- gaseous MoCpBr2⁺, triplet, cation of: dibromo(cyclopentadienyl)molybdenum: ωB97M-V//ωB97X-D3(BJ) (remark: the singlet is spin-contaminated, so the true gap is probably about twice this) electronic energy difference (singlet minus triplet) 0.27 eV
- α-cristobalite SiO2(101) with 4.9 Si-CH3 per nm², etch step (*O)3Si(CH3) + H2O(g) → (*O)3Si(OH) + CH4(g) (H2O replacing CH3), 1.63 nm² cell: HSE06-D3(BJ)//r2SCAN+rVV10 (remark: r2SCAN+rVV10 missed its lab check on barriers) activation energy from the adsorbed state 2.37 eV, ΔE$_{TS}$ vs. isolated reactants 2.05 eV, reverse barrier from the adsorbed products 3.24 eV, overall reaction barrier, taken as the greatest climb from any state to a later one on the energy profile including desorption 2.37 eV
- rock salt AlN with Ca on 12.5% of the cation sites and Ti on 12.5% of the cation sites, stress-free, one quasi-random Al36Ca6Ti6N48 cell: PBEsol (remark: not checked against measurements) unit-cell parameter a 4.184 Å
- gas-phase reaction P(OtBu)3 → P(OtBu)2 + OtBu: CCSD(T)//PBE0-D3(BJ) (remark: not checked against measurements) DH_298 (bond dissociation enthalpy) 386.9 kJ mol⁻¹
- isolated Ar⁰–Se⁰ atom pair, lowest potential curve found, separated-atom asymptote set to zero: scalar-relativistic PBE0 (remark: not checked against measurements) pair potential V(r) at r = 0.5 Å 1183.4 eV, pair potential V(r) at r = 0.6 Å 655.2 eV, pair potential V(r) at r = 0.7 Å 398.0 eV, pair potential V(r) at r = 0.8 Å 258.7 eV, pair potential V(r) at r = 0.9 Å 172.3 eV, pair potential V(r) at r = 1 Å 114.9 eV
- N2 O1 Si2 (Cmc2$_1$), copper at an interstitial site (Cu$_{i}$): r2SCAN with HSE06 band edges (remark: a lower state may be missing; less sure for a partly filled d or f shell; the carriers may be the host's own; an unsure finite-size correction; a charge may not be stable; the host's gap may be too narrow) (2+/+) thermodynamic transition level above the valence band edge 0.32 eV, (2+/+) thermodynamic transition level below the conduction band edge 6.30 eV
- gas-phase dissociative ionization e⁻ + GeCl4(NMe3) → GeCl4⁺ + NMe3 + 2 e⁻: B2GP-PLYP-D3(BJ)//ωB97X-D3(BJ) (remark: not checked against measurements) thermochemical threshold at 0 K 11.63 eV
- monoclinic (P21/c) HfO2 with Mg on 3.12% of the cation sites and compensating vacancies on 1.56% of the O sites, clamped to the polar phase's (001) plane at -1% biaxial strain, in its own lowest orientation, one quasi-random Hf31MgO63 cell: LDA (remark: not checked against measurements) one third of the trace of the static dielectric tensor at fixed strain 16.7, static relative permittivity perpendicular to the film plane, strain held fixed, long axis along the normal and twofold axis lying in the plane 14.2, average high-frequency dielectric constant ε$_∞$ 4.94, ε$_{min}$^S (static, smallest principal value) 13.9, intermediate principal static dielectric constant at constant strain 17.6, highest principal component of the static clamped-strain permittivity 18.5